Crystal; Symmetry; Case; Method; Nearest-neighbour C–S distance, charge state -1 [Å]; Nearest-neighbour C–S distance, charge state -2 [Å]
2H-WS2; No. 194; point defect C_i; r2SCAN+rVV10; 1.67; 1.69